DFT results

We ran DFT (r2SCAN) on monoclinic Sn2Cu2La (C2/m) and found that its plasma energy is 4.58 eV, its root-mean-square Fermi velocity is 7.88 ×10⁵ m/s, its λ × ρ0 is 19.1 ×10⁻¹⁶ Ω m², its min. plasma freq. is 3.84 eV, its ωp,max is 5.16 eV and its electrical resistivity times electron mean free path (ρ·λ) for transport along the best axis is 15.9 ×10⁻¹⁶ Ω m². When tetragonal FeNb4Ge3 (I4/mcm) is calculated with DFT (r2SCAN), the plasma energy is 2.49 eV, the root-mean-square Fermi velocity is 2.86 ×10⁵ m/s, the λ × ρ0 is 25.2 ×10⁻¹⁶ Ω m², the min. plasma freq. is 2.33 eV, the ωp,max is 2.77 eV and the electrical resistivity times electron mean free path (ρ·λ) for transport along the best axis is 21.1 ×10⁻¹⁶ Ω m². When YPt2Ge2 (P4/nmm) is calculated with DFT (r2SCAN), the plasma energy is 4.76 eV, the root-mean-square Fermi velocity is 5.53 ×10⁵ m/s, the λ × ρ0 is 12.8 ×10⁻¹⁶ Ω m², the min. plasma freq. is 3.23 eV, the ωp,max is 5.37 eV and the electrical resistivity times electron mean free path (ρ·λ) for transport along the best axis is 10.2 ×10⁻¹⁶ Ω m². When tetragonal CuLa2N2 (I4/mmm) is calculated with DFT (r2SCAN), the plasma energy is 3.95 eV, the root-mean-square Fermi velocity is 5.86 ×10⁵ m/s, the λ × ρ0 is 18.9 ×10⁻¹⁶ Ω m², the min. plasma freq. is 3.53 eV, the ωp,max is 4.15 eV and the electrical resistivity times electron mean free path (ρ·λ) for transport along the best axis is 17.0 ×10⁻¹⁶ Ω m². When rhombohedral Al2ZnAgSc4 (R-3m) is calculated with DFT (r2SCAN), the plasma energy is 3.16 eV, the root-mean-square Fermi velocity is 3.36 ×10⁵ m/s, the λ × ρ0 is 17.9 ×10⁻¹⁶ Ω m², the min. plasma freq. is 3.15 eV, the ωp,max is 3.17 eV and the electrical resistivity times electron mean free path (ρ·λ) for transport along the best axis is 17.8 ×10⁻¹⁶ Ω m². When orthorhombic Ga5Ge (Cmmm) is calculated with DFT (r2SCAN), the plasma energy is 10.64 eV, the root-mean-square Fermi velocity is 14.9 ×10⁵ m/s, the λ × ρ0 is 6.80 ×10⁻¹⁶ Ω m², the min. plasma freq. is 10.48 eV, the ωp,max is 10.74 eV and the electrical resistivity times electron mean free path (ρ·λ) for transport along the best axis is 6.67 ×10⁻¹⁶ Ω m². We ran DFT (r2SCAN) on CuPdRhSe4 (Imma) and found that its plasma energy is 1.32 eV, its root-mean-square Fermi velocity is 1.99 ×10⁵ m/s, its λ × ρ0 is 73.7 ×10⁻¹⁶ Ω m², its min. plasma freq. is 1.22 eV, its ωp,max is 1.42 eV and its electrical resistivity times electron mean free path (ρ·λ) for transport along the best axis is 71.7 ×10⁻¹⁶ Ω m². We ran DFT (r2SCAN) on tetragonal PtPd4Sc5 (P4/mmm) and found that its plasma energy is 6.12 eV, its root-mean-square Fermi velocity is 6.60 ×10⁵ m/s, its λ × ρ0 is 9.04 ×10⁻¹⁶ Ω m², its min. plasma freq. is 5.86 eV, its ωp,max is 6.25 eV and its electrical resistivity times electron mean free path (ρ·λ) for transport along the best axis is 8.48 ×10⁻¹⁶ Ω m². We ran DFT (r2SCAN) on triclinic Ag5Te4 (P-1) and found that its plasma energy is 2.53 eV, its root-mean-square Fermi velocity is 4.47 ×10⁵ m/s, its λ × ρ0 is 36.3 ×10⁻¹⁶ Ω m², its min. plasma freq. is 1.97 eV, its ωp,max is 2.98 eV and its electrical resistivity times electron mean free path (ρ·λ) for transport along the best axis is 26.4 ×10⁻¹⁶ Ω m². We ran DFT (r2SCAN) on orthorhombic MnW2TaB4 (Pmm2) and found that its plasma energy is 4.44 eV, its root-mean-square Fermi velocity is 5.19 ×10⁵ m/s, its λ × ρ0 is 13.9 ×10⁻¹⁶ Ω m², its min. plasma freq. is 4.17 eV, its ωp,max is 4.75 eV and its electrical resistivity times electron mean free path (ρ·λ) for transport along the best axis is 11.5 ×10⁻¹⁶ Ω m². When perovskite CaPdH3 (Pm-3m) is calculated with DFT (r2SCAN), the plasma energy is 5.74 eV, the root-mean-square Fermi velocity is 10.1 ×10⁵ m/s and the λ × ρ0 is 15.1 ×10⁻¹⁶ Ω m². We ran r2SCAN+rVV10 on monoclinic Zr3InTe6 (P2_1/m) and found that its plasma energy is 1.53 eV, its root-mean-square Fermi velocity is 3.20 ×10⁵ m/s, its λ × ρ0 is 70.6 ×10⁻¹⁶ Ω m², its min. plasma freq. is 0.59 eV, its ωp,max is 2.49 eV and its electrical resistivity times electron mean free path (ρ·λ) for transport along the best axis is 27.1 ×10⁻¹⁶ Ω m². When tetragonal Ga3MnSr (I-4m2) is calculated with DFT (r2SCAN), the plasma energy is 3.46 eV, the root-mean-square Fermi velocity is 6.11 ×10⁵ m/s, the λ × ρ0 is 28.1 ×10⁻¹⁶ Ω m², the min. plasma freq. is 1.58 eV, the ωp,max is 4.09 eV and the electrical resistivity times electron mean free path (ρ·λ) for transport along the best axis is 20.8 ×10⁻¹⁶ Ω m². We ran DFT (r2SCAN) on monoclinic In2Zn3Pd4 (C2/m) and found that its plasma energy is 6.93 eV, its root-mean-square Fermi velocity is 10.4 ×10⁵ m/s, its λ × ρ0 is 11.1 ×10⁻¹⁶ Ω m², its min. plasma freq. is 5.67 eV, its ωp,max is 8.35 eV and its electrical resistivity times electron mean free path (ρ·λ) for transport along the best axis is 7.80 ×10⁻¹⁶ Ω m². We ran DFT (r2SCAN) on orthorhombic IrNiFe (Imm2) and found that its plasma energy is 2.10 eV, its root-mean-square Fermi velocity is 1.51 ×10⁵ m/s, its λ × ρ0 is 18.9 ×10⁻¹⁶ Ω m², its min. plasma freq. is 1.86 eV, its ωp,max is 2.25 eV and its electrical resistivity times electron mean free path (ρ·λ) for transport along the best axis is 16.6 ×10⁻¹⁶ Ω m². We ran DFT (r2SCAN) on tetragonal Ag3F2 (I4/mmm) and found that its plasma energy is 3.80 eV, its root-mean-square Fermi velocity is 9.33 ×10⁵ m/s, its λ × ρ0 is 31.9 ×10⁻¹⁶ Ω m², its min. plasma freq. is 1.58 eV, its ωp,max is 4.52 eV and its electrical resistivity times electron mean free path (ρ·λ) for transport along the best axis is 22.9 ×10⁻¹⁶ Ω m².